PBE run on WTe2, sheet, -0.75% biaxial strain in its plane finished: workfunction = 4.3 eV